First-principles data

According to r²SCAN, YbHgSn (space group P63mc) (-2% biaxial strain in the (0001) plane) (remark: without LO-TO splitting) has a top zone-centre optical mode of 149 cm⁻¹.
At the r²SCAN level, CSiW2 (space group Imm2, orthorhombic) (remark: without LO-TO splitting) shows a top zone-centre optical mode of 506 cm⁻¹.
At the r²SCAN level, AgKN2S6 (space group R3m, rhombohedral) shows a formation energy from the elements of 0.29 eV per atom.
At the r2SCAN+D4 level, AgCuF6 (space group R-3, rhombohedral) shows a magnetic moment of 0.00 μB per atom.
At the PET-MAD-S 1.6 (machine-learned potential) level, BIn2Pt2 (space group Immm, orthorhombic) (remark: without LO-TO splitting) shows a top zone-centre optical mode of 542 cm⁻¹.
At the r²SCAN level, Ag2GaIn (space group P4/mmm, tetragonal) shows a theoretical density of 8.838 g/cm^3, an average nearest-neighbour interatomic distance of 2.892 Å, a lattice parameter a of 2.997 Å, a length of lattice vector c of 8.371 Å and an Ag-site bond length averaged over the 12 nearest neighbours of 2.987 Å.
At the rev-vdW-DF2 level, Sr2BaPbS4 (space group P2/m) shows a calculated band gap E_g of 2.41 eV.
According to GGA-PBEsol, O2SbY2 (space group I4/mmm, tetragonal) (at the lattice parameters of Y2BiO2) has a lowest optical-branch frequency at the BZ center (negative for an imaginary mode) of 62.34 cm⁻¹.
According to r²SCAN, GeLaRh (space group P-6m2, hexagonal) has a formation energy from the elements of -0.92 eV per atom.
At the HSEsol level, AsNaO4Zn (space group I-4, tetragonal) (uniaxial strain ε = -1% along [100]) shows a calculated minimum direct band gap of 5.147 eV.
At the rSCAN level, AlNbPt (space group F-43m, cubic) shows a calculated band gap E_g of 0.31 eV.
According to r2SCAN+D3(BJ)-ATM, CsClF6 (space group R-3) (+1.6% biaxial strain in the (0001) plane, other dimensions held) has a strain energy E_s of 1.031 meV per atom and an avg. in-plane stress (+ = tension) of 0.556 GPa.
According to HSE, RhW (space group Pmma, orthorhombic) has an electronic density of states near the Fermi level (within about 0.2 eV) of 0.571 states/eV per atom and an average Fermi velocity of 6.078 10⁵ m/s.
According to SevenNet-0 (machine-learned potential), NPtV3 (space group Pm-3m, cubic) (remark: without LO-TO splitting) has a top zone-centre optical mode of 443 cm⁻¹.
At the vdW-DF-cx level, B8CdMg3 (space group P6/mmm, hexagonal) (remark: doubtful: it includes the strain energy of another functional's geometry) shows a formation energy referenced to the P6/mmm phases of MgB2 and CdB2 of 7.234 meV per atom.
At the optB88-vdW level, C3SiSn (space group R-3m, rhombohedral) (remark: doubtful: it includes the strain energy of another functional's geometry) shows a formation energy from the elements of 0.80 eV per atom.
At the GGA-PBEsol level, TiCrRu6 (space group P4/mmm) shows a Debye temperature from elastic constants of 510.4 K.
At the r²SCAN level, Pd2CuSn4 (space group R-3m) (-0.8% biaxial strain in the (10-10) plane) shows a mean atomic volume of 20.7 A^3/atom.
According to GGA-PBEsol, CuIrZr (space group Cmcm, orthorhombic) has a B_0 of 193 GPa.
According to GGA-PBEsol, As4GaIn4P (space group Imm2, orthorhombic) has a formation energy from the elements of -0.21 eV per atom.
According to r²SCAN, HfN3NbTi (space group I4mm, tetragonal) has a formation energy from the elements of -1.66 eV per atom.
According to PET-MAD-S 1.6 (machine-learned potential), Al6IrLa (space group P4/mmm, tetragonal) (remark: without LO-TO splitting) has a top zone-centre optical mode of 427 cm⁻¹.
According to mBJ, AlAsO4 (space group I-4, tetragonal) has a calculated band gap E_g of 7.33 eV.
At the mBEEF level, Ba2CoLi2O2Se2 (space group I4/mmm, tetragonal) shows a calculated band gap E_g of 0.00 eV.